Computed values

Task: estimate the optB86b-vdW result for an ultrathin sheet of SnGeSb$_{4}$Te$_{8}$ (space group P2/m) (1 monolayer).
Answer: E$_{vac}$ − E$_{CBM}$ 4.35 eV

Task: estimate the vdW-DF2 result for SnGeO$_{4}$(010) surface (space group Cmmm) (slab thickness = 13.3 Å).
Answer: E$_{vac}$ − E$_{CBM}$ 7.02 eV

Experiment gives TiO2 (phase not stated) an electron affinity of 4.1 eV.
Q: What does DFT (LDA) give for the (010) surface of TiO2 (space group Pnma) (3.8 Å film)?
A: The E$_{vac}$ − E$_{CBM}$ is 4.70 eV.

Task: estimate the HSE06@PBE result for an ultrathin sheet of BiSbTe$_{3}$ (space group R3m) (2L) (remark: doubtful).
Answer: E$_{vac}$ − E$_{CBM}$ 4.23 eV

Experiment gives Ta2O5 (phase not stated) an electron affinity of 3.3 eV.
Q: What does DFT-PBEsol give for Ta$_{2}$O$_{5}$(010) surface (space group Cmmm) (slab thickness = 13.0 Å)?
A: The E$_{vac}$ − E$_{CBM}$ is 4.75 eV.

As measured, HgTe (F-43m) has an electron affinity of 5.5 eV.
Task: estimate the DFT-HSE06 result for wurtzite HgTe(11$\bar{2}$0) surface (slab thickness = 11.5 Å).
Answer: E$_{vac}$ − E$_{CBM}$ 4.16 eV

Task: estimate the PBE+D3(BJ) result for a sheet of Al2TeSe (space group R3m) (1 layer) (remark: doubtful).
Answer: E$_{vac}$ − E$_{CBM}$ 3.77 eV

Q: What does DFT-PBEsol give for CsKF$_{2}$(110) surface (space group P4/mmm) (slab thickness = 8.6 Å)?
A: The E$_{vac}$ − E$_{CBM}$ is 0.80 eV.

Task: estimate the DFT-PBEsol result for an ultrathin sheet of HfPtS$_{4}$ (space group P2/m) (2L) (remark: doubtful: the cells may differ in a second way, such as a distortion that only some of them made, so their differences needn't come from the stated change).
Answer: E$_{vac}$ − E$_{CBM}$ 5.26 eV

Q: What does HSE06@PBE give for C$_\text{N}$ in a sheet of BN (25% C-doped)?
A: The E$_{vac}$ − E$_{CBM}$ is 4.64 eV.

Q: What does DFT-PBE give for thortveitite-type In$_{2}$Ge$_{2}$O$_{7}$(110) surface (slab thickness = 10.5 Å)?
A: The E$_{vac}$ − E$_{CBM}$ is 5.61 eV.

Task: estimate the SCAN result for the (110) surface of Mg2Si (space group Fm-3m) (4.5 Å film).
Answer: E$_{vac}$ − E$_{CBM}$ 3.12 eV

Q: What does DFT-HSE06 give for an ultrathin sheet of Zr$_{2}$TiSe$_{6}$?
A: The E$_{vac}$ − E$_{CBM}$ is 5.06 eV.

Measurements on the (110) surface of InP (F-43m) find an electron affinity of 4.38 eV (single crystal, (110) face, photoelectric threshold minus gap).
Task: estimate the PBE0@PBE result for the (110) surface of zinc-blende InP (space group F-43m) (12.4 Å film).
Answer: E$_{vac}$ − E$_{CBM}$ 3.46 eV

Task: estimate the DFT-r2SCAN result for the (110) surface of cubic K2SiF6 (space group Fm-3m) (8.6 Å film).
Answer: E$_{vac}$ − E$_{CBM}$ 0.88 eV

Experiment gives CdS (wurtzite, P63mc) an electron affinity of 4.73 eV.
Q: What does WC give for CdS(10$\bar{1}$0) surface (space group P6$_{3}$mc) (slab thickness = 3.6 Å)?
A: The E$_{vac}$ − E$_{CBM}$ is 3.73 eV.

Task: estimate the DFT-PBEsol result for AgBiOTe(100) surface (space group P4/nmm) (slab thickness = 8.1 Å).
Answer: E$_{vac}$ − E$_{CBM}$ 3.74 eV

Q: What does r²SCAN+D4 give for Ga$_{3}$AlN$_{4}$(010) surface (space group C2/m) (slab thickness = 6.0 Å)?
A: The E$_{vac}$ − E$_{CBM}$ is 4.76 eV.

Q: What does DFT-PBEsol give for InAl$_{2}$SbAs$_{2}$(100) surface (space group Imm2) (slab thickness = 10.5 Å)?
A: The E$_{vac}$ − E$_{CBM}$ is 4.42 eV.

Task: estimate the DFT-PBEsol result for Al$_{4}$P$_{2}$AsSb(010) surface (space group Cm) (slab thickness = 8.1 Å).
Answer: E$_{vac}$ − E$_{CBM}$ 4.31 eV

Q: What does HSE06@PBE give for an ultrathin sheet of GeSi$_{3}$H?
A: The E$_{vac}$ − E$_{CBM}$ is 3.59 eV.

Q: What does DFT-HSE06 give for a sheet of ZrNCl (space group R-3m) (1 layer)?
A: The E$_{vac}$ − E$_{CBM}$ is 4.47 eV.

In experiments on the (110) surface of AlSb (F-43m), the electron affinity is 3.6 eV (single crystal, (110) face, 300 K).
Task: estimate the DFT-r2SCAN result for the (110) surface of AlSb (space group F-43m) (8.7 Å film).
Answer: E$_{vac}$ − E$_{CBM}$ 4.09 eV

Task: estimate the DFT-PBE result for a (110)-cut slab of GaAs (about 8 Å thick, with nitrogen in place of the outermost arsenic).
Answer: E$_{vac}$ − E$_{CBM}$ 4.90 eV